DFT results

Crystal, Space group, Theory, Remark, Energy of mixing from Pd and Au in the Fm-3m structure [meV/atom]
L10 PdAu, P4/mmm, r2SCAN meta-GGA, doubtful: it includes the strain energy of another functional's geometry, -96.13